First-principles data

We ran RPBE on Pb2Si4C5Ge (Cm) (remark: doubtful: it includes the strain energy of another functional's geometry) and found that its formation energy per atom is 0.50 eV per atom.
When TiTa$_3$NbC$_5$ (No. 160) is calculated with r2SCAN (remark: doubtful: it includes the strain energy of another functional's geometry), the formation energy per atom is -0.80 eV per atom.
When Li$_2$AgAuO$_2$ (No. 69) is calculated with PBEsol, the formation energy per atom is -1.05 eV per atom.
When HfSn2GeO8 (Immm) is calculated with vdW-DF-cx, the formation energy per atom is -2.22 eV per atom.
We ran PET-OMAD-S+D3(BJ) (machine-learned potential) on a 2D slab of Zn$_2$NCl (No. 156) (1 layer) and found that its formation energy per atom is -0.27 eV per atom.
When PbGe$_3$STe$_2$Se (No. 6) is calculated with PET-OMat-S (machine-learned potential) (remark: doubtful: it includes the strain energy of another functional's geometry), the formation energy per atom is -0.20 eV per atom.
We ran PET-OMAD-S (machine-learned potential) on a free-standing 2D crystal of NbS2Te2W and found that its formation energy per atom is -0.65 eV per atom.
When K3AgCr2O8 (P-3m1) is calculated with PBE, the formation energy per atom is -1.81 eV per atom.